Calculated properties

- gas-phase abstraction Mo((CH3)3CN)2Cl2 + CH3 → Mo(CH3C(CH2)(CH3)N)((CH3)3CN)Cl2 + CH4: r²SCAN-D4//ωB97X-D3(BJ) (remark: the same calculation in ωB97M-V missed its lab check on activation energies) activation enthalpy ΔH‡ at 298 K for the doublet pathway from isolated reactants 37.1 kJ mol⁻¹
- vapor-phase ligand metathesis of SiHBr<sub>3</sub> with BH<sub>3</sub> giving SiH<sub>2</sub>Br<sub>2</sub> and BH<sub>2</sub>Br: r²SCAN-D4//ωB97X-D3(BJ) (remark: not checked against measurements) enthalpy of activation at 298 K (singlet pathway, from separated reactants) 31.6 kJ mol⁻¹
- gas-phase formation of SiCl<sub>2</sub>I<sub>2</sub> and H<sub>2</sub> from SiHCl<sub>2</sub>I and HI by protonolysis: r²SCAN-D4//ωB97X-D3(BJ) (remark: the same calculation in ωB97M-V missed its lab check on activation energies) enthalpy of activation at 298 K (singlet pathway, from separated reactants) 158.2 kJ mol⁻¹
- gas-phase formation of Hf(CH<sub>3</sub>O)<sub>2</sub>(OH)<sub>2</sub> and CH<sub>3</sub>OH from Hf(CH<sub>3</sub>O)<sub>3</sub>(OH) and H<sub>2</sub>O by protonolysis: PBE0-D3(BJ)//ωB97X-D3(BJ) (remark: the same calculation in ωB97M-V missed its lab check on activation energies; the saddle lies below the separated products) enthalpy of activation at 298 K (singlet pathway, from separated reactants) -17.7 kJ mol⁻¹
- the gas-phase addition MoO2Br2 + HCOOH → MoO(HCOO)(OH)Br2: CCSD(T)//ωB97X-D3(BJ) (remark: not checked against measurements; its basis overbinds saddles with such heavy atoms, so the barrier is probably too low) enthalpy of activation at 298 K (singlet pathway, from separated reactants) 26.0 kJ mol⁻¹
- NbI<sub>5</sub> + SiHCl<sub>3</sub> → Nb(SiCl<sub>3</sub>)I<sub>4</sub> + HI (silylation, gas phase): r²SCAN-D4//ωB97X-D3(BJ) (remark: not checked against measurements) enthalpy of activation at 298 K (singlet pathway, from separated reactants) 103.6 kJ mol⁻¹
- gas-phase formation of Sn(CH<sub>3</sub>)<sub>2</sub>F<sub>2</sub> and CH<sub>4</sub> from Sn(CH<sub>3</sub>)<sub>3</sub>F and HF by protonolysis: PBE0-D3(BJ)//ωB97X-D3(BJ) (remark: the same calculation in ωB97M-V missed its lab check on activation energies) enthalpy of activation at 298 K (singlet pathway, from separated reactants) 63.5 kJ mol⁻¹
- gas-phase formation of VO(OOH)Cl<sub>2</sub> and HCl from VOCl<sub>3</sub> and H<sub>2</sub>O<sub>2</sub> by protonolysis: PW6B95-D3(BJ)//ωB97X-D3(BJ) (remark: the same calculation in ωB97M-V missed its lab check on activation energies) enthalpy of activation at 298 K (singlet pathway, from separated reactants) 47.1 kJ mol⁻¹
- gas-phase formation of SiClF<sub>3</sub> and HCl from SiCl<sub>2</sub>F<sub>2</sub> and HF by protonolysis: PW6B95-D3(BJ)//ωB97X-D3(BJ) (remark: the same calculation in ωB97M-V missed its lab check on activation energies) enthalpy of activation at 298 K (singlet pathway, from separated reactants) 100.9 kJ mol⁻¹
- gas-phase formation of Ni(CH<sub>2</sub>CHCH<sub>2</sub>)(PH<sub>2</sub>) and CH<sub>3</sub>CHCH<sub>2</sub> from Ni(CH<sub>2</sub>CHCH<sub>2</sub>)<sub>2</sub> and PH<sub>3</sub> by protonolysis: PBE0-D3(BJ)//ωB97X-D3(BJ) (remark: the same calculation in ωB97M-V missed its lab check on activation energies) enthalpy of activation at 298 K (singlet pathway, from separated reactants) 78.0 kJ mol⁻¹
- gas-phase formation of SiBrF<sub>3</sub> and HBr from SiBr<sub>2</sub>F<sub>2</sub> and HF by protonolysis: r²SCAN-D4//ωB97X-D3(BJ) (remark: the same calculation in ωB97M-V missed its lab check on activation energies) enthalpy of activation at 298 K (singlet pathway, from separated reactants) 88.1 kJ mol⁻¹
- bimolecular gas-phase abstraction step SiCl<sub>3</sub> + MoO<sub>2</sub>F<sub>2</sub> → SiCl<sub>3</sub>F + MoO<sub>2</sub>F: ωB97M-V//ωB97X-D3(BJ) (remark: this method missed its lab check on activation energies) activation enthalpy ΔH‡ at 298 K for the doublet pathway from isolated reactants 1.1 kJ mol⁻¹
- vapor-phase ligand metathesis of AlF<sub>3</sub> with SiH(CH<sub>3</sub>)<sub>3</sub> giving AlHF<sub>2</sub> and SiF(CH<sub>3</sub>)<sub>3</sub>: CCSD(T)//ωB97X-D3(BJ) (remark: not checked against measurements) enthalpy of activation at 298 K (singlet pathway, from separated reactants) 17.9 kJ mol⁻¹
- gas-phase reaction Ru(acac)2(CO) + SiH3OH → RuH(OSiH3)(acac)2(CO), second reactant: a molecular model of a lone silanol, in its smallest model; surface modeled: silica; acac: acetylacetonate: r²SCAN-D4//ωB97X-D3(BJ) (remark: not checked against measurements) enthalpy of activation at 298 K (singlet pathway, from separated reactants) 81.9 kJ mol⁻¹
- the gas-phase addition RuOF4 + HF → Ru(OH)F5: ωB97M-V//ωB97X-D3(BJ) (remark: not checked against measurements; spin-contaminated) enthalpy of activation at 298 K (triplet pathway, from separated reactants) 122.7 kJ mol⁻¹
- gas-phase protolysis Rh(MeCp)(chd) + HI → Rh(chd)I + MeCpH, MeCpH: 1-methylcyclopentadiene, chd: 1,3-cyclohexadiene: PBE0-D3(BJ)//ωB97X-D3(BJ) (remark: the same calculation in ωB97M-V missed its lab check on activation energies; the saddle lies below the separated products) enthalpy of activation at 298 K (singlet pathway, from separated reactants) 32.7 kJ mol⁻¹
- gas-phase reaction MoCp2 + C6H5OH → MoH(OC6H5)Cp2, second reactant: a molecular model of a phenolic hydroxyl; surface modeled: an oxidised carbon mask, or a resist: PW6B95-D3(BJ)//ωB97X-D3(BJ) (remark: not checked against measurements) enthalpy of activation at 298 K (triplet pathway, from separated reactants) 80.0 kJ mol⁻¹
- vapor-phase ligand metathesis of SiHF<sub>3</sub> with SiH<sub>4</sub> giving SiH<sub>2</sub>F<sub>2</sub> and SiH<sub>3</sub>F: r²SCAN-D4//ωB97X-D3(BJ) (remark: not checked against measurements) enthalpy of activation at 298 K (singlet pathway, from separated reactants) 167.5 kJ mol⁻¹
- vapor-phase ligand metathesis of BBr<sub>2</sub>CH<sub>3</sub> with Al(CH<sub>3</sub>)<sub>3</sub> giving BBr(CH<sub>3</sub>)<sub>2</sub> and Al(CH<sub>3</sub>)<sub>2</sub>Br: r²SCAN-D4//ωB97X-D3(BJ) (remark: not checked against measurements) enthalpy of activation at 298 K (singlet pathway, from separated reactants) -13.3 kJ mol⁻¹
- homogeneous gas reaction Al(C<sub>2</sub>H<sub>5</sub>)<sub>3</sub> + H → Al(CH<sub>3</sub>CH)(C<sub>2</sub>H<sub>5</sub>)<sub>2</sub> + H<sub>2</sub> (abstraction by H): PBE0-D3(BJ)//ωB97X-D3(BJ) (remark: the same calculation in ωB97M-V missed its lab check on activation energies) activation enthalpy ΔH‡ at 298 K for the doublet pathway from isolated reactants 3.1 kJ mol⁻¹
- the gas-phase reaction CH2CCHNH2 → CHCCHNH + H2: CCSD(T)//PBE0-D3(BJ) (remark: the same calculation in ωB97M-V missed its lab check on main-group barriers) activation enthalpy ΔH‡ at 298 K, one step 291.4 kJ mol⁻¹
- gas-phase silylation Ti(N(CH3)2)2Cl2 + Si2H6 → Ti(N(CH3)2)(SiH3)Cl2 + SiH3N(CH3)2: PBE0-D3(BJ)//ωB97X-D3(BJ) (remark: not checked against measurements) enthalpy of activation at 298 K (singlet pathway, from separated reactants) 92.0 kJ mol⁻¹
- the gas-phase protolysis NiCp(NO) + CH3OH → Ni(CH3O)(NO) + CpH: ωB97M-V//ωB97X-D3(BJ) (remark: this method missed its lab check on activation energies; the saddle lies below the separated products; spin-contaminated) enthalpy of activation at 298 K (singlet pathway, from separated reactants) 106.3 kJ mol⁻¹
- gas-phase protolysis Sc(Me-amd)3 + H2O2 → Sc(Me-amd)2(OOH) + HMe-amd, HMe-amd: N,N'-dimethylacetamidine, Me-amd: N,N'-dimethylacetamidinate: PW6B95-D3(BJ)//ωB97X-D3(BJ) (remark: the same calculation in ωB97M-V missed its lab check on activation energies; the saddle lies below the separated products) enthalpy of activation at 298 K (singlet pathway, from separated reactants) -56.9 kJ mol⁻¹